{"compound": "zircon (ZrSiO4)", "system": "vacancy–P complex (V_O–P_Si), charge 0, spin 1/2, about Cs symmetry, nucleus: Zr with 7 O at 2.15 to 2.29 Å, with the most spin", "method": "PBEsol on HSE06 geometries", "net spin on the atom (in its Voronoi cell) [electrons]": 0.394}
{"compound": "HfO2", "space_group": "Pca21", "system": "Al on Hf's site next to Ti on Hf's site, charge 0, spin 1/2, about C1 symmetry, nucleus: Hf with 7 O at 2.06 to 2.32 Å, 3.54 Å from the atom with the most spin", "method": "HSE", "remark": "a lower, rearranged state exists; the electron may be partly the host's own", "net spin on the atom (in its Voronoi cell) [electrons]": -0.001, "net d spin on the atom (in its PAW sphere) [electrons]": -0.001}
{"compound": "hafnium zirconate", "space_group": "Pc", "system": "Y–La complex (Y_Hf–La_Hf), polar orthorhombic phase, Hf and Zr in alternate (001) planes, charge -1, spin 1/2, about C1 symmetry, nucleus: Y with 8 O at 2.15 to 2.94 Å, part of the defect, 2.22 Å from the atom with the most spin", "method": "PBEsol on HSE06 geometries", "remark": "this charge is never the stable one", "net spin on the atom (in its Voronoi cell) [electrons]": -0.004}
{"compound": "wurtzite gallium mononitride", "system": "vacancy–Mn complex (V_N–Mn_Ga), charge +2, spin 3/2, about Cs symmetry, nucleus: Mn with 3 N at 1.90 to 1.91 Å, part of the defect and with the most spin", "method": "DD-PBE0 on HSE06 geometries", "remark": "may be spin-contaminated", "net spin on the atom (in its Voronoi cell) [electrons]": 3.628}